Computed values

Formula & Case & Theory & Remark & Result \\
\hline
Al2O3/Al0.25Ga0.75N(0001) with N_O near the interface & interface 1 between Al0.25Ga0.75N (Ga face, (0001)) and amorphous Al2O3, 2.8 Å into the Al2O3, 4 Al nearest neighbours & r²SCAN & one site in one model; a metastable level in HSE06; the glass itself may hold the carrier; the same calculation in HSE06 missed its lab check & transition level above valence band of Al0.25Ga0.75N (0/-1) 0.35 eV \\
W substituting for Ni at the Σ5 (310)[001] symmetric tilt grain boundary in NiAl with the CsCl structure & solute swapped for a Ni atom 2.0 Å from the plane of the boundary, one per 0.78 nm² of boundary area & r²SCAN & not checked against measurements & segregation energy from a substitutional site in bulk NiAl (negative if bound) -0.44 eV \\